| Compound | Symmetry | Method | Energy of mixing from SrAu3Ga2 and BaAu3Ga2 in the P6/mmm structure [meV/atom] |
|---|---|---|---|
| ordered Ba0.5Sr0.5Au3Ga2 | P6/mmm, No. 191 | DFT (PBEsol) | 2.408 |